Calculated properties

CH3CH(CH3)OH adsorbed on Mo(110) precovered with 2.9 (CH3)3CN per nm², 1.75 nm² cell | optB88-vdW//rev-vdW-DF2 (remark: the same calculation in rev-vdW-DF2 missed its lab check on clean surfaces; the clean surface's cell may differ in width) | change in adsorption energy from the clean surface (positive if weaker): 0.47 eV
(CH3)3CNH2 on the Ru(0001) surface at a 2,3-dimethyl-1,3-butadiene precoverage of 1.3 molecules nm⁻², 1.59 nm² cell, dmbd: 2,3-dimethylbutadiene | r2SCAN+rVV10//rev-vdW-DF2 (remark: the same calculation in rev-vdW-DF2 missed its lab check on clean surfaces; the clean surface's cell may differ in width) | change in adsorption energy from the clean surface (positive if weaker): 0.26 eV